Calculated properties

HSE03+SOC run on Sn4AgAu2 [R-3m] finished: density of states within about 0.2 eV of the Fermi level = 0.363 states/eV per atom
DFT-HSE06 run on ZnAu6Sc [P4/mmm] finished: density of states within about 0.2 eV of the Fermi level = 0.301 states/eV per atom
DFT-PBEsol run on Pd3GdB [Pm-3m] finished: density of states within about 0.2 eV of the Fermi level = 0.723 states/eV per atom, spin polarisation near the Fermi level = -4.92 %, largest spin moment on one atom = 6.778 μB
DFT (LDA) run on ReTa2S4Se2 [P3m1] finished: density of states within about 0.2 eV of the Fermi level = 0.756 states/eV per atom, spin polarisation near the Fermi level = 2.95 %, largest spin moment on one atom = 0.260 μB
DFT-PBEsol run on HfVAl2N2 [Amm2] finished: density of states within about 0.2 eV of the Fermi level = 0.568 states/eV per atom
MS2 run on D019 Ir3W, -0.8% (11-20) biaxial strain finished: density of states within about 0.2 eV of the Fermi level = 0.520 states/eV per atom
DFT-HSE06 run on GaZnNiRh [F-43m], +2.4% (110) biaxial strain finished: density of states within about 0.2 eV of the Fermi level = 0.317 states/eV per atom, mean Fermi velocity = 6.551 10⁵ m/s, energy relative to the unstrained cell = 10.68 meV/atom, mean in-plane stress, positive in tension = 5.174 GPa
DFT-HSE06 run on Lu5CSe4 [I4/m] finished: density of states within about 0.2 eV of the Fermi level = 0.374 states/eV per atom
HISS run on CaY2GaO [P4/mmm] finished: density of states within about 0.2 eV of the Fermi level = 0.317 states/eV per atom
DFT-PBEsol run on Ni7Mn [Im-3m], same cell size and shape as MnFe7 finished: density of states within about 0.2 eV of the Fermi level = 1.534 states/eV per atom, spin polarisation near the Fermi level = -48.36 %, largest spin moment on one atom = 3.246 μB
WC run on PtAu2AgIn2 [R3m] finished: density of states within about 0.2 eV of the Fermi level = 0.392 states/eV per atom
MGGAC run on Sn2Rh [I4/mcm], +2% (001) biaxial strain finished: density of states within about 0.2 eV of the Fermi level = 0.346 states/eV per atom
DFT-PBEsol run on Sr2IrPtGa4 [Amm2], +1.5% biaxial strain in the (001) plane, other dimensions held finished: density of states within about 0.2 eV of the Fermi level = 0.436 states/eV per atom, energy relative to the unstrained cell = 5.096 meV/atom, mean in-plane stress, positive in tension = 2.695 GPa
AM05 run on Ni4HfS4 [I-42m] finished: density of states within about 0.2 eV of the Fermi level = 0.822 states/eV per atom
DFT-r2SCAN run on IrMo8 [I4/mmm] finished: density of states within about 0.2 eV of the Fermi level = 0.928 states/eV per atom
DFT-PBEsol run on Pt3NiCo4 [Cm], same cell size and shape as Co4PdPt3 finished: density of states within about 0.2 eV of the Fermi level = 1.008 states/eV per atom, spin polarisation near the Fermi level = -69.05 %, largest spin moment on one atom = 1.889 μB
WC run on VPt3 [P63/mmc], no spin finished: density of states within about 0.2 eV of the Fermi level = 1.190 states/eV per atom
DFT-PBEsol run on Zr2Nb2C3 [C2/m] finished: density of states within about 0.2 eV of the Fermi level = 0.305 states/eV per atom
AM05 run on Ni4PdCo2 [I4mm] finished: density of states within about 0.2 eV of the Fermi level = 1.373 states/eV per atom, spin polarisation near the Fermi level = -76.63 %, largest spin moment on one atom = 1.754 μB
DFT-r2SCAN run on Mn6Pt2Fe [C2/m] (remark: not the ground state) finished: density of states within about 0.2 eV of the Fermi level = 0.555 states/eV per atom, spin polarisation near the Fermi level = -40.78 %, largest spin moment on one atom = 4.002 μB
DFT-PBEsol run on PtPdB [P2/m], +1.5% (001) biaxial strain finished: density of states within about 0.2 eV of the Fermi level = 0.286 states/eV per atom, energy relative to the unstrained cell = 3.058 meV/atom, mean in-plane stress, positive in tension = 2.257 GPa
TASK run on LaRu2SiP [I4mm] finished: density of states within about 0.2 eV of the Fermi level = 0.380 states/eV per atom
DFT-PBEsol run on Fe4Al3Ge [P4/mmm] finished: density of states within about 0.2 eV of the Fermi level = 0.966 states/eV per atom, spin polarisation near the Fermi level = -53.07 %, shear modulus (Hill average) = 114.6 GPa, Young's modulus (Hill average) = 288.2 GPa, elastic constant C11 = 311.2 GPa, elastic constant C12 = 145.6 GPa
DFT (LDA) run on CrMo2TiN4 [P3m1] finished: density of states within about 0.2 eV of the Fermi level = 0.489 states/eV per atom
DFT (LDA) run on CoRuSc4 [P4/mmm] finished: density of states within about 0.2 eV of the Fermi level = 0.842 states/eV per atom, spin polarisation near the Fermi level = -3.96 %, largest spin moment on one atom = 0.246 μB
DFT-HSE06 run on Cd3PtGa3Ge2 [P-62m], at 9 GPa (remark: doubtful) finished: density of states within about 0.2 eV of the Fermi level = 0.240 states/eV per atom
DFT-PBEsol run on Ni2CaSb2 [P4/nmm] finished: density of states within about 0.2 eV of the Fermi level = 0.540 states/eV per atom, energy relative to the I4/mmm structure = -34.07 meV/atom
mBEEF run on NiPdPt2Co2 [P4mm], +1.5% (001) biaxial strain finished: density of states within about 0.2 eV of the Fermi level = 0.866 states/eV per atom, spin polarisation near the Fermi level = -66.26 %, largest spin moment on one atom = 2.145 μB
PBEsol+SOC run on RhCs3O4 [I4/mmm] finished: density of states within about 0.2 eV of the Fermi level = 0.532 states/eV per atom, largest spin moment on one atom = 0.883 μB, largest orbital moment on one atom, in size = 0.001 μB
DFT-r2SCAN run on PdSr2I [P2_1/m] finished: density of states within about 0.2 eV of the Fermi level = 0.388 states/eV per atom
DFT-HSE06 run on Co4EuP3 [P4/mmm], -1% (001) biaxial strain finished: density of states within about 0.2 eV of the Fermi level = 0.287 states/eV per atom, spin polarisation near the Fermi level = 13.14 %, largest spin moment on one atom = 6.906 μB, energy relative to the unstrained cell = 2.785 meV/atom, mean in-plane stress, positive in tension = -3.329 GPa
r2SCAN+rVV10 run on AgTa3 [Cmmm], under 8 GPa pressure finished: density of states within about 0.2 eV of the Fermi level = 0.743 states/eV per atom, mean Fermi velocity = 4.294 10⁵ m/s